Re2Te3S, sheet / SevenNet-0 (machine-learned potential) (remark: doubtful: it relaxed to a cell whose proportions differ from the given one's by over 8%) / formation energy from the elements -0.2 eV per atom
Pb2TiSnO6 (I4mm) / DFT (PBE) (remark: doubtful: it includes the strain energy of another functional's geometry) / formation energy from the elements -1.9 eV per atom
Sn₂ZrSiGe₄ (Pm, no. 6) / PET-OMat-S (machine-learned potential) / formation energy from the elements 0.2 eV per atom
SrTiN₂ (P6̄m2, no. 187) / DFT (PBE) / formation energy from the elements -0.4 eV per atom
Ce2CuS4 (I4/mmm) / SevenNet-0 (machine-learned potential) / formation energy from the elements -1.4 eV per atom
ZrMo3S8 (Pmm2) / PBE+D3(BJ) / formation energy from the elements -1.1 eV per atom
FeCoPt (Imm2, no. 44) / DFT (PBEsol) / formation energy from the elements -0.1 eV per atom
InGa₅N₆ (Cm, no. 8) / SCAN (remark: doubtful: it includes the strain energy of another functional's geometry) / formation energy from the elements -0.5 eV per atom